Computed values

| Crystal | Case | Method | Remark | Zr 3d5/2 XPS binding energy referred to the vacuum level of the surface before adsorption and calibrated to a single measured peak [eV] |
|---|---|---|---|---|
| hydroxylated m-ZrO2(-111) slab with 4.5 bridge-bonded OH per nm² of surface | Zr atom (in C7H12NOZr; bonded to O, N and 5 C, and to 2 O of the surface) of the adsorbed product of the step O-Zr(C5H5)(NMe2)2* + H2O → O-Zr(C5H5)(NMe2)(OH)* + HNMe2 (earlier: ZrCp(NMe2)3 binds at O-H and loses NMe2 as HNMe2), coverage 0.75 per nm² | r2SCAN ΔSCF on r2SCAN+rVV10 geometries | its lab check passed, but had no case like this; its calibration, in a metal, may not carry over; the product may have lower forms; less sure for a transition metal in a compound | 185.87 |